Formula & Space group & Theory & Remark & Result \\
\hline
monoclinic AgZnCoF₆ & Cc, monoclinic & HSE06 & - & max abs(m) in Co atomic spheres 3.20 μB; max abs(m) in F atomic spheres 0.10 μB \\
Ga$_{3}$AsSe$_{3}$ & Cm & r2SCAN+rVV10 & - & average atomic basin volume of gallium from Bader analysis 15.2 Å³; average atomic basin volume of arsenic from Bader analysis 28.0 Å³; average atomic basin volume of selenium from Bader analysis 31.7 Å³ \\
barium plutonium oxide (Ba$_{3}$Pu$_{4}$O$_{12}$) & Im$\bar{3}$ & r2SCAN & - & volume per atom 17.1 Å³ per atom \\
LaYPt4In2 & P-6m2 & r2SCAN & - & Pt 5d electron count per atom (filled states) 9.0; E$_{F}$-referenced center of mass of the occupied Pt 5d partial DOS -3.16 eV; In 5s electron count per atom (filled states) 1.2; E$_{F}$-referenced center of mass of the occupied In 5s partial DOS -6.25 eV; In 5p electron count per atom (filled states) 2.1; E$_{F}$-referenced center of mass of the occupied In 5p partial DOS -3.43 eV \\
CuNiSbS$_{3}$ & P2$_{1}$2$_{1}$2$_{1}$ & r2SCAN & - & magnitude of C$_{Q}$(Ni) 34.9 MHz; highest Ni NQR frequency 17.6 MHz; antimony electric field gradient (V$_{zz}$) -22.5 ×10²¹ V/m²; Sb quadrupolar asymmetry parameter η$_{Q}$ 0.42; magnitude of C$_{Q}$(Sb) 296 MHz; highest Sb NQR frequency 85.9 MHz \\
Ni-Cd compound NiCd & Fd$\bar{3}$m & r2SCAN & - & volume magnetization μ$_{0M}$ 0.18 T; degree of spin polarisation at the Fermi energy -23 % \\
Sr$_{2}$CdAsP & Cmc2$_{1}$ & HSE06 & - & computed electronic band gap 1.39 eV \\
V$_{3}$Se$_{2}$S$_{2}$ & C2/m & HSE06 & - & computed electronic band gap 0.63 eV \\
double perovskite Ca$_{2}$LaNbO$_{6}$ & - & r2SCAN & - & calcium electric field gradient (V$_{zz}$) -3.23 ×10²¹ V/m²; Ca quadrupolar asymmetry parameter η$_{Q}$ 0.74; magnitude of C$_{Q}$(Ca) 3.18 MHz; highest Ca NQR frequency 0.643 MHz; lanthanum electric field gradient (V$_{zz}$) -16.3 ×10²¹ V/m²; La quadrupolar asymmetry parameter η$_{Q}$ 0.67 \\
Sr-Au-Al compound Sr$_{12}$Au$_{6}$Al & Im$\bar{3}$ & r2SCAN & metallic, and in good metals electrons carry most of the heat & K/G 2.75; longitudinal acoustic velocity 2.43 km s⁻¹; speed of sound (transverse waves) 1.20 km s⁻¹; mean sound velocity v$_{m}$ 1.35 km s⁻¹; T$_{D}$ 121 K; κ$_{min}$ 0.25 W/m·K \\
Sr3AgSn3 & C2/m & r2SCAN & metallic, and in good metals electrons carry most of the heat & K/G 1.46; longitudinal acoustic velocity 3.71 km s⁻¹; speed of sound (transverse waves) 2.22 km s⁻¹; mean sound velocity v$_{m}$ 2.46 km s⁻¹; T$_{D}$ 231 K; κ$_{min}$ 0.45 W/m·K \\
Zr2Rh5Si3 & Cmc21 & r2SCAN & - & volume per atom 14.9 Å³ per atom \\